* Ag3PO4 (space group #121): r²SCAN band gap pressure coefficient -8.2 meV/GPa, computed band-gap deformation potential dE_g/d ln V 0.74 eV, computed aV (lowest direct gap) 0.23 eV, bulk modulus 90.6 GPa
* SrPtO3 (space group Cmcm): r²SCAN band gap pressure coefficient 10.2 meV/GPa, computed band-gap deformation potential dE_g/d ln V -1.64 eV, computed aV (lowest direct gap) -1.59 eV, bulk modulus 161 GPa
* K4BaV2S8 (potassium barium vanadium sulfide) (space group #72): r2SCAN+rVV10 band gap pressure coefficient -61.4 meV/GPa, computed band-gap deformation potential dE_g/d ln V 1.55 eV, computed aV (lowest direct gap) 1.49 eV, bulk modulus 25.3 GPa
* Ba2Ag2HfSe5 (space group C2/m): r2SCAN+rVV10 band gap pressure coefficient -39.6 meV/GPa, computed band-gap deformation potential dE_g/d ln V 2.25 eV, computed aV (lowest direct gap) 1.23 eV, bulk modulus 56.8 GPa